Simulation summary

Task: estimate the the filling of voids (a learned potential's choice of filling) result for Ni2TiSi2O8 (Pc, No. 7) (element: Li).
Answer: Li atoms taken up per formula unit 1

Task: estimate the the filling of voids (a learned potential's choice of filling) result for K2V(PO4)2 (P-3, No. 147) (element: Li).
Answer: Li atoms taken up per formula unit 1